When ZrPbH3 [Cmcm] is calculated with PET-OMat-S (machine-learned potential), the atomic volume is 13.1 Å^3/atom.